an isolated pair of neutral Kr and La atoms (lowest electronic state found, spin-unrestricted) was studied in scalar-relativistic r²SCAN, where its number of spin-up minus spin-down electrons with the atoms 1.4 Å apart equals 3, its number of spin-up minus spin-down electrons with the atoms 1.5 Å apart equals 3, its number of spin-up minus spin-down electrons with the atoms 1.6 Å apart equals 3, its number of spin-up minus spin-down electrons with the atoms 1.8 Å apart equals 1, its number of spin-up minus spin-down electrons with the atoms 2 Å apart equals 1 and its number of spin-up minus spin-down electrons with the atoms 2.2 Å apart equals 1. Within scalar-relativistic CCSD(T), the zirconium–indium neutral-atom pair in isolation (lowest electronic state found, unrestricted calculation) (remark: unlike r2SCAN's) is found to have a number of spin-up minus spin-down electrons with the atoms 1.2 Å apart of 3, a number of spin-up minus spin-down electrons with the atoms 1.4 Å apart of 3, a number of spin-up minus spin-down electrons with the atoms 1.5 Å apart of 1, a number of spin-up minus spin-down electrons with the atoms 1.6 Å apart of 1 and a number of spin-up minus spin-down electrons with the atoms 2 Å apart of 1. the boron–krypton neutral-atom pair in isolation (lowest electronic state found, unrestricted calculation) was studied in scalar-relativistic r²SCAN, where its number of spin-up minus spin-down electrons with the atoms 0.125 Å apart equals 3, its number of spin-up minus spin-down electrons with the atoms 0.15 Å apart equals 3, its number of spin-up minus spin-down electrons with the atoms 0.2 Å apart equals 3, its number of spin-up minus spin-down electrons with the atoms 0.25 Å apart equals 3, its number of spin-up minus spin-down electrons with the atoms 0.3 Å apart equals 3 and its number of spin-up minus spin-down electrons with the atoms 0.35 Å apart equals 3. the magnesium–molybdenum neutral-atom pair in isolation (lowest electronic state found, unrestricted calculation) was studied in scalar-relativistic r²SCAN (remark: spin-contaminated, so the true ground state's may differ), where its number of spin-up minus spin-down electrons with the atoms 0.2 Å apart equals 2, its number of spin-up minus spin-down electrons with the atoms 0.5 Å apart equals 2, its number of spin-up minus spin-down electrons with the atoms 0.6 Å apart equals 2, its number of spin-up minus spin-down electrons with the atoms 0.7 Å apart equals 2, its number of spin-up minus spin-down electrons with the atoms 1.4 Å apart equals 2 and its number of spin-up minus spin-down electrons with the atoms 1.5 Å apart equals 2. Within scalar-relativistic r²SCAN, the sulfur–manganese neutral-atom pair in isolation (lowest electronic state found, unrestricted calculation) is found to have a number of spin-up minus spin-down electrons with the atoms 0.2 Å apart of 1, a number of spin-up minus spin-down electrons with the atoms 0.25 Å apart of 1, a number of spin-up minus spin-down electrons with the atoms 0.3 Å apart of 1, a number of spin-up minus spin-down electrons with the atoms 0.35 Å apart of 1, a number of spin-up minus spin-down electrons with the atoms 0.4 Å apart of 3 and a number of spin-up minus spin-down electrons with the atoms 0.45 Å apart of 3. the calcium–iron neutral-atom pair in isolation (lowest electronic state found, unrestricted calculation) was studied in scalar-relativistic r²SCAN, where its number of spin-up minus spin-down electrons with the atoms 1.8 Å apart equals 2 and its number of spin-up minus spin-down electrons with the atoms 2.2 Å apart equals 4. an isolated pair of neutral Si and Ti atoms (lowest electronic state found, spin-unrestricted) was studied in scalar-relativistic ωB97M-V (remark: unlike r2SCAN's), where its number of spin-up minus spin-down electrons with the atoms 0.3 Å apart equals 4 and its number of spin-up minus spin-down electrons with the atoms 2 Å apart equals 0.00. Within scalar-relativistic CCSD(T), the silver–gold neutral-atom pair in isolation (lowest electronic state found, unrestricted calculation) (remark: unlike r2SCAN's) is found to have a number of spin-up minus spin-down electrons with the atoms 1.2 Å apart of 0.00.